Calculated properties

the gas-phase reaction AsH2(NEt2) → AsH3 + EtN=CHMe was studied in ωB97M(2)//PBE0-D3(BJ) (remark: not checked against measurements), where its one-step activation enthalpy at 298 K equals 327.4 kJ/mol. the gas-phase reaction Ti(OtBu)4 + NH3 → Ti(NH2)(OtBu)3 + tBuOH was studied in r2SCAN-D4//PBE0-D3(BJ) (remark: not checked against measurements; the saddle lies below the separated products; the barrier from the reactants' complex may be much higher), where its apparent enthalpy barrier of the single step at 298 K, relative to infinitely separated reactants equals 57.1 kJ/mol. the gas-phase abstraction Mo(PhEt)2 + OH → Mo(cyclo[C(CHCH3)CHCHCHCHCH])(PhEt) + H2O (PhEt: ethylbenzene) was studied in r2SCAN-D4//ωB97X-D3(BJ) (remark: the same calculation in ωB97M-V missed its lab check on activation energies), where its ΔH‡(298 K) relative to separated reactants on the doublet surface equals -115.2 kJ/mol. the gas-phase reaction SiMe2Cl2 + H2O → SiMe2Cl(OH) + HCl was studied in ωB97M-V//PBE0-D3(BJ) (remark: not checked against measurements; the barrier from the reactants' complex may be much higher), where its apparent enthalpy barrier of the single step at 298 K, relative to infinitely separated reactants equals 61.9 kJ/mol, its one-step free-energy barrier at T = 298 K and p = 1 bar, measured from the isolated reactants equals 106 kJ/mol, its one-step free-energy barrier at T = 500 K and p = 1 bar, measured from the isolated reactants equals 137 kJ/mol and its one-step free-energy barrier at T = 700 K and p = 1 bar, measured from the isolated reactants equals 169 kJ/mol. the gas-phase silylation reaction SiH2I2 + Si2H6 → SiH3SiH2I + SiH3I was studied in PW6B95-D3(BJ)//ωB97X-D3(BJ) (remark: not checked against measurements), where its Δ‡H at 298 K (singlet PES, referenced to separated reactants) equals 191.6 kJ/mol. the vapor-phase conversion of Mo(C6H6)(CO)2 into MoH(C6H6)(NH2)(CO)2 via NH3 oxidative addition was studied in r2SCAN-D4//ωB97X-D3(BJ) (remark: the same calculation in ωB97M-V missed its lab check on activation energies), where its Δ‡H at 298 K (singlet PES, referenced to separated reactants) equals 12.8 kJ/mol. the gas-phase reaction CoHF → Co + HF was studied in ωB97M-V//PBE0-D3(BJ) (remark: not checked against measurements), where its one-step activation enthalpy at 298 K equals 235.4 kJ/mol, its Δ‡G (one step, 298 K, 1 bar) equals 230 kJ/mol, its Δ‡G (one step, 500 K, 1 bar) equals 228 kJ/mol and its Δ‡G (one step, 700 K, 1 bar) equals 226 kJ/mol. the gas-phase reaction La(OtBu)3 + H2O → La(OH)(OtBu)2 + tBuOH was studied in r2SCAN-D4//PBE0-D3(BJ) (remark: not checked against measurements; the saddle lies below the separated products; the reactants first form a complex; the barrier from the reactants' complex may be much higher), where its apparent enthalpy barrier of the single step at 298 K, relative to infinitely separated reactants equals -66.0 kJ/mol. the gas-phase reaction Al(CH3CH(CH2)CH3)2F → Al(CH3CH(CH2)CH3)(CH3)F + CH3CHCH2 was studied in r2SCAN+rVV10//PBE0-D3(BJ) (remark: the same calculation in ωB97M-V missed its lab check on main-group barriers), where its ΔH‡(298 K), single step equals 125.2 kJ/mol. the gas-phase oxidative addition Rh(CH2CHCH2)(CO) + NH3 → RhH(CH2CHCH2)(NH2)(CO) was studied in CCSD(T)//ωB97X-D3(BJ) (remark: the same calculation in ωB97M-V missed its lab check on activation energies; its basis overbinds saddles with such heavy atoms, so the barrier is probably too low), where its Δ‡H at 298 K (singlet PES, referenced to separated reactants) equals 16.5 kJ/mol. the gas-phase reaction MoOF4 + Si(NH2)4 → Mo(NHSi(NH2)3)(OH)F4 (second reactant: a molecular model of an amino group; surface modeled: silicon nitride) was studied in ωB97M-V//ωB97X-D3(BJ) (remark: not checked against measurements; another of the model's groups binds in the highest saddle, which may lie too low; part of the path wasn't followed, so the barrier may be higher), where its Δ‡H at 298 K (singlet PES, referenced to separated reactants) equals 89.6 kJ/mol. the gas-phase reaction ZnMe(NEtMe) → ZnHMe + MeN=CHMe was studied in ωB97M(2)//PBE0-D3(BJ) (remark: not checked against measurements), where its one-step activation enthalpy at 298 K equals 170.1 kJ/mol.